DFT results

Q: What does r2SCAN give for OsBeSi (Pnma)?
A: The mean atomic volume is 11 Å³/atom.

Task: estimate the r2SCAN+rVV10 result for a BaHgSnTe₄(211) slab (Fdd2).
Answer: surface energy per unit area 0.4 J m⁻²

Q: What does r2SCAN give for GaHf₃N₅ (C2/m)?
A: The ρ_calc is 9.84 g cm⁻³ and the cohesive energy of the solid is 6.63 eV/atom.

Q: What does r2SCAN, initial state alone give for Y₂CoSnO₆ (P31m) (element: Sn)?
A: The site-averaged Sn 3d5/2 BE (initial-state approximation) is 485.86 eV and the initial-state ΔE_B of Sn 3d5/2 (max − min over sites) is 0.00 eV.

Task: estimate the r2SCAN+rVV10 result for Hg₂In₂Se₃ (R3̄m).
Answer: mean atomic volume 25 Å³/atom

Task: estimate the r2SCAN+U result for Na3CoO(CO3)2 (P1).
Answer: mean atomic volume 13 Å³/atom

Task: estimate the r2SCAN result for a SmCoSi₂(131) slab (Cmcm) (no spin).
Answer: surface energy per unit area 1.5 J m⁻²

Task: estimate the r2SCAN+rVV10 result for Sc₃Si₄Bi₃ (P2₁/c).
Answer: ρ_calc 6.36 g cm⁻³, formation energy ΔE_cp relative to the most competing phases 68 meV/atom, cohesive energy of the solid 4.42 eV/atom and density of states at the Fermi energy 0.41 per eV per atom